Calculated properties

1. rhombohedral Ce₃LiNa₄Se₈ [#166]: HSE06 calculated band gap 1.4 eV
2. cubic NpCeBa₂O₆ [#225]: HSE06 calculated band gap 2.4 eV